Simulation summary

1. amorphous InGaZnO4 with a low mass density of 4.75 g cm⁻³, O atom (bonded to 2 In, 1 Ga and 1 Zn; 3.17 Å from the defect) at an O vacancy (charge +2; the missing O was bonded to 1 In and 1 Ga; nearest metals In at 2.4 Å, Ga at 2.5 Å, In at 3.0 Å, Ga at 3.3 Å and Zn at 3.3 Å): DFT (r2SCAN) (remark: not checked against measurements; a learned potential made the glass; includes a lasting rearrangement of the glass; without the cell's charged background, about 0.2 eV higher per unit of positive charge; with the core hole its sign may differ) O 1s binding energy shift in the initial-state approximation, relative to the O mean in the pristine film 0.42 eV, O 1s binding energy shift in the initial-state approximation, relative to the same atom without the defect 0.30 eV